At the r2SCAN's bands fitted to HSE06's (with spin-orbit coupling) level, magnesium bismuthide (space group I4̄2d) (temperature: 600, bands: hse06, carriers: holes, doping: 19) shows a band-gap energy of the bands employed, from HSE06 with spin-orbit coupling (SOC) of 0.36 eV.
According to Meep, on r2SCAN, Hf₂IrAl₃ (space group P2₁/m) has an image contrast of the mask's dense lines of 92.8 % and a reticle-induced offset in best focus between two pitches of 8.4 nm.
At the r2SCAN, with independent particles level, Ga4BiSb3 (space group R3m) shows an extinction coefficient k of the film at 365 nm of 2.32 and an index of refraction of the film at 365 nm of 4.02.
According to AMSET (on r2SCAN's bands), Cd₂Ge₂AsP₃ (space group C2) (wavelength: 670, thickness: 2000, diameter: 20, bias: 3, gap: HSE06, bands: semilocal) has an electron mobility in the photodiode of 3157.8 cm²/(V s) and a mobility μ_p of holes in the photodiode material of 474.7 cm²/(V s).
According to DFT-r2SCAN, RbHg₂AlTe₄ (space group P3₁21) has a ΔE_f of -0.58 eV atom⁻¹.
At the DFT-r2SCAN level, the (21̄1̄2) surface of LiSrAsO₄ (space group P31c) shows a surface energy γ of 0.87 J/m^2.
According to DFT-r2SCAN, Y₂VO₄(PO₄) (space group I4̄m2) (temperature: 300) has a κ_L,c(300 K) from DFT (r2SCAN) + phonon BTE of 11.36 W/(m·K).
According to DFT-HSE06, Ca₄ZnAl₂Si₃Te₂ (space group R3m) has a calculated energy band gap of 0.00 eV.
According to r2SCAN+U, Ni13O20 (space group P-1) has an average volume per atom of 9.2 Å3/atom.
At the isotropic Eliashberg theory in r2SCAN level, Ga2Al3 (space group R-3m) (spin-orbit: if heavy) shows a superconducting critical temperature T_c from the isotropic Eliashberg equations of 2.7 K.
According to r2SCAN+rVV10, Ag₇CuI₈ (space group F4̄3m) has an average volume per atom of 33.5 Å3/atom.
At the r2SCAN+U level, LiW₃O₅N (space group Cmc2₁) shows a compression modulus of 106 GPa.